Simulation summary

With RPBE//rev-vdW-DF2, we obtain for the reaction CHNH2* → CHNH* + H* on Al/Ir-terminated IrAl(110) (remark: not checked against measurements) a reaction energy for separately adsorbed reactants and products of 0.02 eV.
Calculations on surface decomposition of CH₃NH* to CH₃N* + H* on the Si termination of TiSi₂(111) in the C54 phase with r²SCAN+rVV10//rev-vdW-DF2 (remark: not checked against measurements) yield a reaction energy for separately adsorbed reactants and products of 0.01 eV.
Calculations on the Langmuir–Hinshelwood step RhCl₃* + BH₂* → RhCl₂* + BH₂Cl* on Rh(111) with RPBE//rev-vdW-DF2 (remark: this method puts whole depositions too far uphill) yield a reaction energy for separately adsorbed reactants and products of -0.01 eV.
With RPBE//rev-vdW-DF2, we obtain for CH₂CH(a) → C₂H₂(a) + H(a) on Al₃Sc(111)-Al/Sc (remark: not checked against measurements) a reaction energy for separately adsorbed reactants and products of -0.27 eV.
With rev-vdW-DF2//r²SCAN+rVV10, we obtain for the reaction O-H* + MoO2Cl2 → O-MoO2Cl* + HCl at a full inhibitor layer of CF3C2H4SH (bound by CF3C2H4SH + OH* → C3H4SF3* + H2O; 2.7 per nm²) on a-Al₂O₃ slab with 7.2 surface OH per nm² (1.11 nm² surface unit cell) (remark: not checked against measurements; one patch of a glass that a learned potential made; the separated products may be too high; the slab has a lower form) an overall reaction energy, separated reactants to separated products of -0.22 eV.
Calculations on the dissociation of SiHOC(CF₃)(CHC(CF₃)(O))* into hfac* and SiH* on the Cu(111) surface (hfac: hexafluoroacetylacetonate) with RPBE//rev-vdW-DF2 (remark: not checked against measurements) yield a reaction energy for separately adsorbed reactants and products of -0.23 eV.
Calculations on the reaction HCl* → Cl* + H* on Ir(111) precovered with 5.8 CO per nm² (1.03 nm² cell) with optB88-vdW//rev-vdW-DF2 (remark: not checked against measurements) yield a reaction energy for separately adsorbed reactants and products of -0.87 eV.
With ωB97M-V//r²SCAN+rVV10, we obtain for the reaction O-H* + HfCl4 → O-HfCl3* + HCl at a full inhibitor layer of trimethoxy(propyl)silane (bound by Si(nPr)(OMe)3 + H* → SiC5H13O2* + CH4O; 2.8 per nm²), less one molecule per cell, on a-SiO₂ slab with 4.1 surface OH per nm² (1.45 nm² surface unit cell) (remark: not checked against measurements; one patch of a glass that a learned potential made; the separated products may be too high; the slab has a lower form) an overall reaction energy, separated reactants to separated products of -0.95 eV.